According to r²SCAN+rVV10, the (0001) surface of β-Si3N4 carrying 6.0 fluorine atoms and 6.0 NH groups per nm², following HF adsorption to a coverage of 0.7 nm⁻² (cell area 1.50 nm²) has a highest occupied energy level in the top half of the slab with respect to vacuum of -6.36 eV and a CBM of the slab's upper half vs. vacuum of -0.99 eV. At the HSE06//r²SCAN+rVV10 level, a rearranged m-HfO2(001) slab with HBr adsorbed on the bare surface at an areal density of 11.4 nm⁻² (cell area 1.05 nm²) (remark: a rebuilt layer, which a real surface needn't reach) shows a highest occupied energy level in the top half of the slab with respect to vacuum of -7.77 eV and a CBM of the slab's upper half vs. vacuum of -3.39 eV. According to r²SCAN+rVV10, initially bare AlN(10-10), after adsorbing 3.2 HCl per nm² (0.93 nm² cell) has a highest occupied energy level in the top half of the slab with respect to vacuum of -7.06 eV and a CBM of the slab's upper half vs. vacuum of -3.36 eV. At the r²SCAN+rVV10 level, a rearranged OH-bearing amorphous Al2O3 surface at an adsorbed HF coverage of 7.2 nm⁻² (cell area 1.11 nm²) (remark: a rebuilt layer, which a real surface needn't reach; one patch of a glass that a learned potential made) shows a highest occupied energy level in the top half of the slab with respect to vacuum of -7.94 eV and a CBM of the slab's upper half vs. vacuum of -3.05 eV.